Relaxed structures from a DFT study of the ligand transfer F* + Ti(NMe2)4 → NMe2* + TiF(NMe2)3, which hands NMe2 to a top Li atom (originally bonded to 5 F) on LiF(100)

They can include metastable forms and reference structures, such as a clean host or a free molecule. Learned potentials proposed many of the starting structures, and made any amorphous part.

A slab (C8F75H24Li75N4Ti), relaxed in r2SCAN+rVV10 with the first 60 atoms held:
187
Lattice="11.5842 0 0 -5.4514 10.2214 0 0 0 27.5" pbc="T T F"
F 0 0 6
F 2.726 0.682 6
F 5.452 1.363 6
F 8.177 2.044 6
F -0.681 2.726 6
F 2.045 3.407 6
F 4.77 4.088 6
F 7.496 4.77 6
F -1.363 5.451 6
F 1.363 6.133 6
F 4.089 6.814 6
F 6.814 7.496 6
F -2.044 8.177 6
F 0.682 8.859 6
F 3.407 9.54 6
Li 7.155 0.34 6.057
Li 9.881 1.022 6.057
Li 1.022 1.703 6.057
Li 3.748 2.385 6.057
Li 6.473 3.066 6.057
Li 9.199 3.748 6.057
Li 0.341 4.429 6.057
Li 3.066 5.111 6.057
Li 5.792 5.792 6.057
Li -3.066 6.473 6.057
Li -0.341 7.155 6.058
Li 2.385 7.836 6.057
Li 5.111 8.518 6.057
Li -3.748 9.199 6.057
Li -1.022 9.881 6.057
Li 0 0 7.998
F 7.155 0.341 8.009
Li 2.725 0.681 7.998
F 9.881 1.022 8.008
Li 5.451 1.363 7.999
F 1.023 1.704 8.008
Li 8.177 2.044 7.998
F 3.748 2.385 8.009
Li -0.682 2.725 7.998
F 6.474 3.067 8.008
Li 2.044 3.407 7.998
F 9.2 3.748 8.008
Li 4.77 4.088 7.998
F 0.341 4.429 8.008
Li 7.495 4.77 7.998
F 3.067 5.111 8.009
Li -1.363 5.451 7.998
F 5.793 5.792 8.008
Li 1.363 6.133 7.998
F -3.066 6.474 8.008
Li 4.088 6.814 7.998
F -0.34 7.155 8.008
Li 6.814 7.495 7.998
F 2.385 7.837 8.009
Li -2.045 8.177 7.998
F 5.111 8.518 8.008
Li 0.681 8.858 7.998
F -3.747 9.199 8.008
Li 3.407 9.54 7.998
F -1.022 9.881 8.008
F 0.001 0.001 9.992
Li 7.155 0.341 9.992
F 2.726 0.682 9.994
Li 9.881 1.022 9.993
F 5.452 1.364 9.994
Li 1.023 1.703 9.993
F 8.177 2.045 9.994
Li 3.749 2.386 9.995
F -0.681 2.726 9.995
Li 6.473 3.068 9.995
F 2.044 3.406 9.994
Li 9.198 3.748 9.995
F 4.77 4.088 9.995
Li 0.342 4.428 9.993
F 7.496 4.77 9.995
Li 3.068 5.11 9.994
F -1.361 5.451 9.993
Li 5.792 5.791 9.997
F 1.363 6.132 9.993
Li -3.067 6.473 9.993
F 4.089 6.813 9.993
Li -0.34 7.155 9.992
F 6.814 7.495 9.994
Li 2.386 7.835 9.993
F -2.044 8.178 9.993
Li 5.112 8.517 9.993
F 0.681 8.858 9.992
Li -3.749 9.198 9.994
F 3.407 9.54 9.992
Li -1.022 9.882 9.993
Li 0.001 0 11.986
F 7.153 0.338 11.975
Li 2.726 0.682 11.99
F 9.882 1.021 11.977
Li 5.453 1.367 11.991
F 1.022 1.704 11.982
Li 8.175 2.047 11.988
F 3.748 2.384 11.982
Li -0.683 2.726 11.991
F 6.472 3.068 11.982
Li 2.045 3.405 11.988
F 9.201 3.75 11.981
Li 4.776 4.094 11.996
F 0.342 4.428 11.981
Li 7.489 4.774 11.995
F 3.065 5.106 11.977
Li -1.36 5.45 11.985
F 5.792 5.79 11.986
Li 1.366 6.131 11.987
F -3.062 6.474 11.974
Li 4.095 6.811 11.99
F -0.339 7.154 11.977
Li 6.809 7.488 11.992
F 2.382 7.837 11.974
Li -2.044 8.179 11.984
F 5.111 8.522 11.974
Li 0.681 8.859 11.984
F -3.747 9.201 11.977
Li 3.408 9.539 11.984
F -1.022 9.882 11.978
Li 7.154 0.337 13.921
Li 9.883 1.017 13.924
Li 1.021 1.703 13.933
Li 3.749 2.384 13.932
Li 6.475 3.086 13.944
Li 9.2 3.758 13.936
Li 0.343 4.428 13.933
Li 3.07 5.101 13.923
Li -3.054 6.468 13.91
Li -0.336 7.156 13.925
Li 2.384 7.837 13.919
Li 5.117 8.518 13.922
Li -3.747 9.2 13.924
Li -1.022 9.88 13.928
F 0 0 13.992
F 2.725 0.679 13.995
F 5.45 1.359 13.993
F 8.17 2.035 13.969
F -0.685 2.725 13.996
F 2.043 3.405 13.996
F 4.768 4.083 14
F 7.506 4.778 13.985
F -1.356 5.455 13.994
Li 5.783 5.792 14.007
F 1.366 6.132 13.992
F 4.082 6.819 13.961
F 6.813 7.502 13.979
F -2.042 8.178 13.982
F 0.681 8.857 13.989
F 3.406 9.539 13.99
H 7.768 6.824 16.04
H 8.692 2.801 16.082
H 3.288 5.884 16.14
H 4.387 7.981 16.184
H 6.306 2.121 16.351
H -2.092 6.813 16.492
C -3.094 7.148 16.802
H -3.092 8.249 16.78
H 9.252 4.29 16.885
C 8.639 3.395 17.005
H 3.984 4.473 16.952
C 3.834 5.552 17.034
C 4.909 7.684 17.106
H 5.866 8.208 17.146
N 5.097 6.249 17.159
C 6.402 2.594 17.34
N 7.273 3.749 17.321
H 5.397 2.869 17.674
H 9.092 2.78 17.8
H 3.172 5.742 17.895
H 4.29 8.051 17.943
H 6.775 1.822 18.032
Ti 6.644 5.43 17.995
N -3.475 6.633 18.097
H -1.584 6.796 19.014
C -2.632 7.094 19.169
H -2.647 8.191 19.25
N 6.133 5.057 19.798
H 4.753 6.635 19.89
H 7.404 3.409 20.041
H -2.97 6.676 20.117
C 5.149 5.834 20.517
C 6.67 3.986 20.606
H 4.303 5.211 20.847
H 5.879 3.3 20.946
H 5.581 6.293 21.419
H 7.166 4.375 21.509

A slab (C8F75H24Li75N4Ti), relaxed in r2SCAN+rVV10 with the first 60 atoms held:
187
Lattice="11.5842 0 0 -5.4514 10.2214 0 0 0 27.5" pbc="T T F"
F 0 0 6
F 2.726 0.682 6
F 5.452 1.363 6
F 8.177 2.044 6
F -0.681 2.726 6
F 2.045 3.407 6
F 4.77 4.088 6
F 7.496 4.77 6
F -1.363 5.451 6
F 1.363 6.133 6
F 4.089 6.814 6
F 6.814 7.496 6
F -2.044 8.177 6
F 0.682 8.859 6
F 3.407 9.54 6
Li 7.155 0.34 6.057
Li 9.881 1.022 6.057
Li 1.022 1.703 6.057
Li 3.748 2.385 6.057
Li 6.473 3.066 6.057
Li 9.199 3.748 6.057
Li 0.341 4.429 6.057
Li 3.066 5.111 6.057
Li 5.792 5.792 6.057
Li -3.066 6.473 6.057
Li -0.341 7.155 6.058
Li 2.385 7.836 6.057
Li 5.111 8.518 6.057
Li -3.748 9.199 6.057
Li -1.022 9.881 6.057
Li 0 0 7.998
F 7.155 0.341 8.009
Li 2.725 0.681 7.998
F 9.881 1.022 8.008
Li 5.451 1.363 7.999
F 1.023 1.704 8.008
Li 8.177 2.044 7.998
F 3.748 2.385 8.009
Li -0.682 2.725 7.998
F 6.474 3.067 8.008
Li 2.044 3.407 7.998
F 9.2 3.748 8.008
Li 4.77 4.088 7.998
F 0.341 4.429 8.008
Li 7.495 4.77 7.998
F 3.067 5.111 8.009
Li -1.363 5.451 7.998
F 5.793 5.792 8.008
Li 1.363 6.133 7.998
F -3.066 6.474 8.008
Li 4.088 6.814 7.998
F -0.34 7.155 8.008
Li 6.814 7.495 7.998
F 2.385 7.837 8.009
Li -2.045 8.177 7.998
F 5.111 8.518 8.008
Li 0.681 8.858 7.998
F -3.747 9.199 8.008
Li 3.407 9.54 7.998
F -1.022 9.881 8.008
F 0.001 0.002 9.992
Li 7.155 0.343 9.991
F 2.725 0.682 9.992
Li 9.879 1.024 9.994
F 5.452 1.364 9.994
Li 1.022 1.704 9.992
F 8.177 2.046 9.995
Li 3.75 2.387 9.994
F -0.682 2.727 9.995
Li 6.474 3.069 9.999
F 2.043 3.407 9.993
Li 9.195 3.748 9.997
F 4.771 4.089 9.996
Li 0.341 4.429 9.992
F 7.495 4.769 9.997
Li 3.069 5.11 9.994
F -1.362 5.45 9.994
Li 5.793 5.789 9.999
F 1.363 6.133 9.992
Li -3.069 6.469 9.996
F 4.09 6.813 9.994
Li -0.341 7.155 9.991
F 6.815 7.494 9.994
Li 2.387 7.835 9.992
F -2.044 8.175 9.993
Li 5.112 8.517 9.991
F 0.682 8.858 9.991
Li -3.748 9.197 9.993
F 3.408 9.54 9.991
Li -1.023 9.881 9.992
Li 0.003 0.002 11.982
F 7.159 0.336 11.97
Li 2.726 0.681 11.983
F 9.88 1.024 11.98
Li 5.456 1.372 11.987
F 1.021 1.705 11.98
Li 8.166 2.053 11.997
F 3.743 2.386 11.976
Li -0.684 2.726 11.989
F 6.473 3.066 11.992
Li 2.045 3.408 11.984
F 9.198 3.748 11.986
Li 4.784 4.094 12.003
F 0.343 4.43 11.979
Li 7.479 4.765 12.011
F 3.062 5.112 11.978
Li -1.365 5.453 11.984
F 5.792 5.79 11.99
Li 1.365 6.135 11.985
F -3.063 6.469 11.981
Li 4.1 6.807 11.99
F -0.337 7.156 11.978
Li 6.813 7.481 11.991
F 2.385 7.837 11.976
Li -2.047 8.172 11.985
F 5.11 8.523 11.97
Li 0.681 8.858 11.979
F -3.746 9.201 11.975
Li 3.409 9.541 11.978
F -1.024 9.875 11.972
Li 7.16 0.336 13.904
Li 9.881 1.02 13.928
Li 1.02 1.703 13.93
Li 3.743 2.391 13.916
Li 9.195 3.754 13.928
Li 0.348 4.43 13.923
Li 3.069 5.115 13.918
Li -3.073 6.467 13.935
Li -0.338 7.157 13.925
Li 2.386 7.842 13.919
Li 5.112 8.522 13.897
Li -3.747 9.196 13.919
Li -1.021 9.872 13.909
F 11.583 -0.001 13.992
F 2.725 0.679 13.989
F 5.454 1.343 13.957
F 8.174 2.032 14.001
F -0.682 2.726 13.994
Li 6.447 3.064 14.032
F 2.041 3.408 13.998
F 4.749 4.092 13.984
F 7.497 4.765 14.013
F -1.352 5.463 13.976
Li 5.789 5.79 14.043
F 1.371 6.134 14.003
F 4.087 6.829 13.983
F 6.823 7.5 13.962
F -2.042 8.177 13.997
F 0.684 8.857 13.99
F 3.408 9.539 13.99
H 4.249 1.581 16.005
H 8.658 3.158 16.081
H -1.702 4.449 16.112
H 5.573 7.987 16.188
H 6.592 0.902 16.329
H 3.812 3.275 16.276
H 3.548 6.525 16.326
C 4.355 2.427 16.696
C 9.197 3.852 16.731
H 7.127 7.32 16.705
N 5.753 2.753 16.901
C 6.065 7.366 16.948
N 5.491 6.04 16.996
C 6.524 1.562 17.205
C 4.055 6.093 17.199
H 9.821 3.251 17.413
N 8.274 4.702 17.449
H 3.643 5.095 17.37
H 7.543 1.814 17.512
H 3.864 2.133 17.637
Ti 6.383 4.443 17.586
H -1.966 6.296 17.761
H 5.945 7.897 17.907
H 6.066 0.973 18.015
H 3.796 6.707 18.076
C -2.625 5.622 18.329
H 8.245 6.242 18.877
H -2 5.097 19.068
N 5.954 4.446 19.465
H 5.664 6.519 19.63
H 6.222 2.374 19.701
C 6.009 3.264 20.294
C 5.707 5.627 20.257
H 5.056 3.094 20.819
H 4.755 5.554 20.805
H 6.497 5.783 21.01
H 6.79 3.347 21.066

A slab (C8F75H24Li75N4Ti), relaxed in r2SCAN+rVV10 with the first 60 atoms held:
187
Lattice="11.5842 0 0 -5.4514 10.2214 0 0 0 27.5" pbc="T T F"
F 0 0 6
F 2.726 0.682 6
F 5.452 1.363 6
F 8.177 2.044 6
F -0.681 2.726 6
F 2.045 3.407 6
F 4.77 4.088 6
F 7.496 4.77 6
F -1.363 5.451 6
F 1.363 6.133 6
F 4.089 6.814 6
F 6.814 7.496 6
F -2.044 8.177 6
F 0.682 8.859 6
F 3.407 9.54 6
Li 7.155 0.34 6.057
Li 9.881 1.022 6.057
Li 1.022 1.703 6.057
Li 3.748 2.385 6.057
Li 6.473 3.066 6.057
Li 9.199 3.748 6.057
Li 0.341 4.429 6.057
Li 3.066 5.111 6.057
Li 5.792 5.792 6.057
Li -3.066 6.473 6.057
Li -0.341 7.155 6.058
Li 2.385 7.836 6.057
Li 5.111 8.518 6.057
Li -3.748 9.199 6.057
Li -1.022 9.881 6.057
Li 0 0 7.998
F 7.155 0.341 8.009
Li 2.725 0.681 7.998
F 9.881 1.022 8.008
Li 5.451 1.363 7.999
F 1.023 1.704 8.008
Li 8.177 2.044 7.998
F 3.748 2.385 8.009
Li -0.682 2.725 7.998
F 6.474 3.067 8.008
Li 2.044 3.407 7.998
F 9.2 3.748 8.008
Li 4.77 4.088 7.998
F 0.341 4.429 8.008
Li 7.495 4.77 7.998
F 3.067 5.111 8.009
Li -1.363 5.451 7.998
F 5.793 5.792 8.008
Li 1.363 6.133 7.998
F -3.066 6.474 8.008
Li 4.088 6.814 7.998
F -0.34 7.155 8.008
Li 6.814 7.495 7.998
F 2.385 7.837 8.009
Li -2.045 8.177 7.998
F 5.111 8.518 8.008
Li 0.681 8.858 7.998
F -3.747 9.199 8.008
Li 3.407 9.54 7.998
F -1.022 9.881 8.008
F -0.001 0 9.991
Li 7.154 0.342 9.991
F 2.726 0.683 9.992
Li 9.879 1.023 9.992
F 5.451 1.364 9.994
Li 1.023 1.704 9.991
F 8.177 2.045 9.994
Li 3.75 2.389 9.995
F -0.681 2.726 9.992
Li 6.473 3.068 9.998
F 2.044 3.408 9.994
Li 9.197 3.748 9.994
F 4.771 4.09 9.996
Li 0.341 4.43 9.992
F 7.495 4.77 9.996
Li 3.07 5.11 9.997
F -1.362 5.452 9.992
Li 5.792 5.789 9.999
F 1.364 6.132 9.995
Li -3.068 6.471 9.993
F 4.089 6.813 9.996
Li -0.34 7.154 9.992
F 6.813 7.495 9.994
Li 2.386 7.834 9.994
F -2.044 8.176 9.992
Li 5.11 8.516 9.991
F 0.681 8.857 9.993
Li -3.748 9.199 9.992
F 3.406 9.539 9.991
Li -1.022 9.882 9.993
Li -0.001 0.001 11.98
F 7.155 0.336 11.971
Li 2.729 0.686 11.985
F 9.88 1.022 11.976
Li 5.453 1.375 11.991
F 1.019 1.702 11.976
Li 8.168 2.051 11.992
F 3.745 2.388 11.979
Li -0.683 2.725 11.985
F 6.475 3.067 11.987
Li 2.046 3.407 11.985
F 9.204 3.747 11.976
Li 4.785 4.09 12.01
F 0.34 4.43 11.979
Li 7.486 4.764 12
F 3.068 5.111 11.986
Li -1.364 5.451 11.984
F 5.792 5.792 11.992
Li 1.366 6.132 11.991
F -3.062 6.473 11.976
Li 4.096 6.807 11.997
F -0.34 7.154 11.98
Li 6.81 7.489 11.986
F 2.385 7.835 11.982
Li -2.045 8.177 11.984
F 5.106 8.521 11.971
Li 0.679 8.857 11.983
F -3.748 9.204 11.972
Li 3.405 9.539 11.98
F -1.024 9.878 11.974
Li 7.149 0.338 13.9
Li 9.879 1.017 13.921
Li 1.02 1.701 13.924
Li 3.756 2.389 13.933
Li 9.198 3.745 13.919
Li 0.336 4.429 13.924
Li 3.072 5.106 13.933
Li -3.065 6.468 13.918
Li -0.34 7.155 13.93
Li 2.384 7.838 13.931
Li 5.106 8.522 13.907
Li -3.75 9.208 13.909
Li -1.024 9.882 13.92
F 11.581 0.001 13.989
F 2.723 0.68 13.995
F 5.441 1.357 13.961
F 8.181 2.034 13.984
F -0.686 2.724 13.997
Li 6.48 3.072 14.032
F 2.035 3.395 13.976
F 4.77 4.092 14.009
F 7.516 4.769 13.981
F -1.359 5.45 13.997
Li 5.813 5.792 14.007
F 1.364 6.131 13.998
F 4.09 6.826 14.003
F 6.808 7.514 13.959
F -2.046 8.179 13.988
F 0.68 8.859 13.992
F 3.405 9.541 13.99
H -3.603 7.285 16.007
H 2.438 4.346 16.122
H 3.636 5.66 16.12
H 6.838 0.887 16.17
H 8.477 5.606 16.281
H 8.813 2.439 16.381
H 5.593 7.877 16.405
H 5.251 1.49 16.67
C 7.926 6.444 16.71
C 3.108 4.945 16.756
C 6.308 1.47 16.935
N 6.837 2.81 17.034
N 6.548 6.078 16.971
C 8.269 2.8 17.265
C 5.744 7.243 17.291
H 2.469 5.52 17.445
H 8.635 3.804 17.5
N 4.041 4.101 17.465
Ti 5.926 4.387 17.641
H -3.142 6.762 17.629
H 2.728 2.472 17.736
H 4.757 6.954 17.664
H 6.425 0.914 17.881
H 8.537 2.15 18.112
H 6.22 7.87 18.06
C 3.367 3.15 18.321
H 4.088 2.537 18.866
H 2.725 3.65 19.063
N 6.354 4.381 19.52
H 6.502 2.29 19.656
H 6.273 6.465 19.778
C 6.534 3.175 20.294
C 6.42 5.555 20.36
H 7.501 3.174 20.82
H 7.396 5.635 20.864
H 5.752 3.064 21.063
H 5.652 5.533 21.149

A slab (C2F74H6Li75N), relaxed in r2SCAN+rVV10 with the first 60 atoms held:
158
Lattice="11.5842 0 0 -5.4514 10.2214 0 0 0 27.5" pbc="T T F"
F 0 0 6
F 2.726 0.682 6
F 5.452 1.363 6
F 8.177 2.044 6
F -0.681 2.726 6
F 2.045 3.407 6
F 4.77 4.088 6
F 7.496 4.77 6
F -1.363 5.451 6
F 1.363 6.133 6
F 4.089 6.814 6
F 6.814 7.496 6
F -2.044 8.177 6
F 0.682 8.859 6
F 3.407 9.54 6
Li 7.155 0.34 6.057
Li 9.881 1.022 6.057
Li 1.022 1.703 6.057
Li 3.748 2.385 6.057
Li 6.473 3.066 6.057
Li 9.199 3.748 6.058
Li 0.341 4.429 6.057
Li 3.066 5.111 6.057
Li 5.792 5.792 6.057
Li -3.066 6.473 6.057
Li -0.341 7.155 6.058
Li 2.385 7.836 6.057
Li 5.111 8.518 6.057
Li -3.748 9.199 6.057
Li -1.022 9.881 6.058
Li 0 0 7.998
F 7.155 0.341 8.009
Li 2.725 0.681 7.998
F 9.881 1.022 8.008
Li 5.451 1.363 7.999
F 1.023 1.704 8.008
Li 8.177 2.044 7.998
F 3.748 2.385 8.009
Li -0.682 2.725 7.998
F 6.474 3.067 8.008
Li 2.044 3.407 7.998
F 9.2 3.748 8.008
Li 4.77 4.088 7.998
F 0.341 4.429 8.008
Li 7.495 4.77 7.998
F 3.067 5.111 8.009
Li -1.363 5.451 7.998
F 5.793 5.792 8.008
Li 1.363 6.133 7.998
F -3.066 6.474 8.008
Li 4.088 6.814 7.998
F -0.34 7.155 8.008
Li 6.814 7.495 7.998
F 2.385 7.837 8.009
Li -2.045 8.177 7.998
F 5.111 8.518 8.008
Li 0.681 8.858 7.998
F -3.747 9.199 8.008
Li 3.407 9.54 7.998
F -1.022 9.881 8.008
Li 7.155 0.34 9.999
F 2.727 0.681 9.991
Li 9.876 1.024 9.997
F 5.453 1.363 9.994
Li 1.023 1.703 9.992
F 8.176 2.045 9.993
Li 3.753 2.382 9.996
F -0.682 2.727 9.991
Li 6.475 3.066 9.999
F 2.048 3.413 9.994
Li 9.195 3.75 10
F 4.77 4.096 9.999
Li 0.337 4.433 9.997
F 7.488 4.775 10.001
Li 3.059 5.099 9.981
F -1.363 5.453 9.993
Li 5.804 5.785 9.987
F 1.37 6.136 9.997
Li -3.065 6.473 9.998
F 4.09 6.814 9.963
Li -0.34 7.156 9.999
F 6.808 7.492 9.999
Li 2.373 7.844 9.989
F -2.043 8.176 9.994
Li 5.117 8.53 9.981
F 0.69 8.854 10.001
Li -3.743 9.197 9.997
F 3.408 9.533 9.997
Li -1.016 9.877 10.001
F 6.13 10.215 9.994
Li 4.086 6.816 11.828
Li 0.005 0.007 11.982
F 7.153 0.336 11.978
Li 2.73 0.679 11.988
F 9.883 1.022 11.969
Li 5.453 1.359 11.993
F 1.023 1.703 11.966
Li 8.178 2.046 11.993
F 3.747 2.386 11.97
Li -0.684 2.727 11.988
F 6.477 3.072 11.978
Li 2.04 3.399 11.981
F 9.195 3.751 11.981
Li 4.784 4.095 12.005
F 0.343 4.429 11.969
Li 7.477 4.782 12.022
F 3.088 5.145 11.996
Li -1.364 5.451 11.993
F 5.748 5.819 12.02
Li 1.366 6.152 12.01
F -3.069 6.468 11.978
F -0.337 7.159 11.979
Li 6.815 7.481 12.004
F 2.429 7.81 12.015
Li -2.04 8.178 11.993
F 5.09 8.483 11.996
Li 0.706 8.844 12.027
F -3.749 9.2 11.97
Li 3.392 9.53 12.009
F -1.016 9.877 11.983
Li 7.161 0.339 13.935
Li 9.877 1.03 13.925
Li 1.023 1.703 13.922
Li 3.753 2.376 13.927
Li 6.47 3.068 13.934
Li 9.195 3.751 13.94
Li 0.332 4.429 13.924
Li 3.044 5.061 13.907
Li -3.069 6.477 13.934
Li -0.335 7.151 13.936
Li 5.138 8.558 13.909
Li -3.738 9.199 13.927
Li -1.016 9.877 13.941
F 0.008 0.012 13.96
F 2.729 0.68 13.983
F 5.453 1.361 13.985
F 8.176 2.048 13.984
F -0.683 2.727 13.983
F 2.038 3.394 13.961
F 4.764 4.077 13.956
F 7.49 4.773 14.02
F -1.366 5.451 13.985
F 1.353 6.118 13.958
F 6.822 7.506 13.956
F -2.042 8.177 13.986
F 0.686 8.857 14.024
F 3.415 9.558 13.957
Li 5.773 5.805 14.139
Li 2.407 7.825 14.189
N 4.057 6.839 15.213
H 2.905 5.05 15.705
H 5.12 8.683 15.707
C 3.542 5.826 16.139
C 4.719 7.762 16.141
H 4.344 5.283 16.675
H 5.568 7.297 16.678
H 2.913 6.277 16.929
H 4.028 8.114 16.929

A slab (C8F75H24Li75N4Ti), relaxed in r2SCAN+rVV10 with the first 60 atoms held:
187
Lattice="11.5842 0 0 -5.4514 10.2214 0 0 0 27.5" pbc="T T F"
F 0 0 6
F 2.726 0.682 6
F 5.452 1.363 6
F 8.177 2.044 6
F -0.681 2.726 6
F 2.045 3.407 6
F 4.77 4.088 6
F 7.496 4.77 6
F -1.363 5.451 6
F 1.363 6.133 6
F 4.089 6.814 6
F 6.814 7.496 6
F -2.044 8.177 6
F 0.682 8.859 6
F 3.407 9.54 6
Li 7.155 0.34 6.057
Li 9.881 1.022 6.057
Li 1.022 1.703 6.057
Li 3.748 2.385 6.057
Li 6.473 3.066 6.057
Li 9.199 3.748 6.057
Li 0.341 4.429 6.057
Li 3.066 5.111 6.057
Li 5.792 5.792 6.057
Li -3.066 6.473 6.057
Li -0.341 7.155 6.058
Li 2.385 7.836 6.057
Li 5.111 8.518 6.057
Li -3.748 9.199 6.057
Li -1.022 9.881 6.057
Li 0 0 7.998
F 7.155 0.341 8.009
Li 2.725 0.681 7.998
F 9.881 1.022 8.008
Li 5.451 1.363 7.999
F 1.023 1.704 8.008
Li 8.177 2.044 7.998
F 3.748 2.385 8.009
Li -0.682 2.725 7.998
F 6.474 3.067 8.008
Li 2.044 3.407 7.998
F 9.2 3.748 8.008
Li 4.77 4.088 7.998
F 0.341 4.429 8.008
Li 7.495 4.77 7.998
F 3.067 5.111 8.009
Li -1.363 5.451 7.998
F 5.793 5.792 8.008
Li 1.363 6.133 7.998
F -3.066 6.474 8.008
Li 4.088 6.814 7.998
F -0.34 7.155 8.008
Li 6.814 7.495 7.998
F 2.385 7.837 8.009
Li -2.045 8.177 7.998
F 5.111 8.518 8.008
Li 0.681 8.858 7.998
F -3.747 9.199 8.008
Li 3.407 9.54 7.998
F -1.022 9.881 8.008
F 0.001 0.002 9.993
Li 7.156 0.342 9.991
F 2.727 0.684 9.994
Li 9.881 1.022 9.991
F 5.451 1.364 9.994
Li 1.025 1.708 9.995
F 8.177 2.045 9.995
Li 3.748 2.392 9.997
F -0.681 2.724 9.993
Li 6.468 3.071 9.997
F 2.045 3.407 9.996
Li 9.197 3.747 9.992
F 4.77 4.09 9.997
Li 0.345 4.428 9.992
F 7.494 4.769 9.994
Li 3.069 5.11 10.002
F -1.363 5.449 9.991
Li 5.788 5.79 9.998
F 1.364 6.132 9.994
Li -3.068 6.471 9.989
F 4.089 6.814 9.996
Li -0.338 7.153 9.991
F 6.814 7.495 9.993
Li 2.388 7.833 9.994
F -2.045 8.178 9.989
Li 5.11 8.514 9.994
F 0.683 8.859 9.991
Li -3.749 9.2 9.99
F 3.409 9.541 9.992
Li -1.022 9.883 9.99
Li 0.003 0.001 11.982
F 7.16 0.34 11.975
Li 2.726 0.687 11.983
F 9.882 1.022 11.982
Li 5.456 1.368 11.983
F 1.023 1.704 11.983
Li 8.174 2.047 11.989
F 3.748 2.388 11.987
Li -0.68 2.723 11.984
F 6.47 3.067 11.984
Li 2.057 3.429 12.008
F 9.2 3.745 11.976
Li 4.754 4.111 12.02
F 0.336 4.423 11.975
Li 7.483 4.768 11.99
F 3.066 5.11 11.99
Li -1.362 5.447 11.976
F 5.793 5.792 11.989
Li 1.38 6.121 11.994
F -3.063 6.473 11.969
Li 4.086 6.791 12.008
F -0.346 7.156 11.969
Li 6.808 7.487 11.985
F 2.386 7.841 11.976
Li -2.045 8.178 11.972
F 5.114 8.523 11.974
Li 0.684 8.856 11.978
F -3.746 9.201 11.974
Li 3.41 9.539 11.98
F -1.021 9.88 11.972
Li 7.16 0.34 13.919
Li 9.88 1.024 13.93
Li 1.021 1.701 13.927
Li 3.756 2.389 13.921
Li 6.467 3.073 13.944
Li 9.197 3.747 13.922
Li 0.337 4.424 13.911
Li -3.061 6.47 13.894
Li -0.349 7.152 13.905
Li 2.384 7.84 13.912
Li 5.112 8.523 13.904
Li -3.738 9.201 13.913
Li -1.02 9.872 13.908
F 2.729 0.675 13.986
F 5.466 1.352 13.971
F 8.177 2.045 14.004
F -0.685 2.723 13.995
F 2.03 3.4 14.018
F 4.768 4.088 14.025
F 7.5 4.765 13.972
F -1.368 5.449 13.993
Li 5.793 5.795 14.003
F 1.335 6.135 13.958
F 4.104 6.84 13.983
F 6.832 7.5 13.98
F -2.042 8.174 13.985
F 0.68 8.857 13.989
F 3.409 9.543 13.996
F -5.448 10.217 14
Li 3.051 5.143 14.163
H 3.143 2.695 16.048
H 4.425 1.467 16.057
H 1.593 7.264 16.083
H 8.001 6.073 16.232
H 3.324 7.617 16.178
H 6.348 7.999 16.243
H 0.798 5.041 16.363
C 2.512 7.061 16.648
C 3.88 2.19 16.677
N 2.799 5.634 16.668
H 7.425 4.494 16.765
C 7.403 5.559 16.995
N 6.042 6.056 17.014
C 1.607 4.919 17.098
H 1.794 3.848 17.199
C 6.011 7.499 17.16
N 4.782 3.144 17.277
H 3.327 1.613 17.437
Ti 4.491 5.024 17.44
H 5.005 7.853 17.398
H 6.452 1.871 17.492
H 2.356 7.461 17.664
H 7.902 5.728 17.962
H 6.672 7.828 17.976
C 5.782 2.497 18.1
H 1.226 5.292 18.061
H 6.395 3.237 18.621
H 5.323 1.847 18.859
N 4.342 5.278 19.342
H 2.838 3.805 19.409
H 5.858 6.686 19.676
C 3.408 4.453 20.079
C 5.135 6.09 20.231
H 2.687 5.06 20.647
H 3.929 3.806 20.801
H 4.51 6.777 20.822
H 5.692 5.469 20.952
